DFT (PBEsol) predicts that K₂ScInO₄ (No. 187) (+1% equibiaxial strain in (0001)) (remark: doubtful) has a hole mass (harmonic mean over directions) of 1.252 m_e.
DFT-LDA predicts that SnHf₂S₅Te (No. 156) (remark: doubtful: it includes the strain energy of another functional's geometry) has a formation energy of -0.94 eV/atom.
rVV10 predicts that Sr₄PdCuZn₂ (No. 187) (fixed Ba₄PdCuZn₂ cell) has a density of states within about 0.2 eV of the Fermi level of 0.732 states/eV per atom, a shear modulus (Hill average) of 5.58 GPa, a Young's modulus (Hill average) of 14.04 GPa, an elastic constant C11 of 31.60 GPa, an elastic constant C12 of 14.12 GPa and an elastic constant C13 of 1.09 GPa.
PET-OMat-S (machine-learned potential) gives ScMnPd₆ (No. 123) an elastic constant C44 of 81.84 GPa, a Poisson's ratio (Hill average) of 0.331, a longitudinal speed of sound in a polycrystal of 4.585 km/s, a transverse speed of sound in a polycrystal of 2.303 km/s and an elastic Debye temperature of 308.0 K.
HSE06+D3(BJ) gives TaSn₂Pt₂Se₁₀ (No. 164) (-0.8% uniaxial strain parallel to [11̄00]) a density of states within about 0.4 eV of the Fermi level of 0.148 states/eV per atom, an energy relative to the unstrained cell of 0.527 meV/atom and a uniaxial stress, positive in tension of -0.994 GPa.
r2SCAN meta-GGA gives CuInOTe (P4/nmm) a formation energy of -0.70 eV/atom.
r2SCAN meta-GGA gives InGaAl3O8 (Cm) a formation energy of -2.56 eV/atom.
PET-OMat-S (machine-learned potential) predicts that LiIrNiGa (No. 216) has a volume of 12.5 Å³/atom.
HSE06 hybrid DFT predicts that YAuOS (Cmme) (+2% biaxial strain in the (001) plane, other dimensions held) (remark: doubtful) has a hole mass (harmonic mean over directions) of 0.352 m_e.
DFT (PBEsol) predicts that MnAg3 (P4/nmm) has a magnetic moment of 0.83 μB/atom.
DFT (PBEsol) predicts that Gd2Cu2In (P4/mbm) has an elastic Debye temperature of 232.5 K.
r2SCAN meta-GGA gives K2CuAgHf2Se6 (Amm2) a density of 6.055 g/cm³, a mean distance to the nearest neighbour of 2.659 Å, a lattice constant a of 10.30 Å, a lattice constant b of 3.906 Å, a lattice constant c of 14.72 Å and a mean distance from the Se site to its first shell of neighbours of 2.633 Å.
mBJ predicts that BiAs₃Se₆ (No. 11) has a calculated band gap of 0.80 eV.
SevenNet-0+D3(BJ) (machine-learned potential) predicts that CAl₄I₆O (No. 160) (remark: without LO-TO splitting) has a highest zone-center phonon of 2075 cm-1.
r²SCAN+SOC gives Pt₂In (No. 194) (at 5 gigapascals) a density of states within about 0.2 eV of the Fermi level of 0.282 states/eV per atom.
DFT (PBEsol) gives LaTlS2 (P2/m) (P2/m order with 67% unlike pairs) a volume of 25.8 Å³/atom.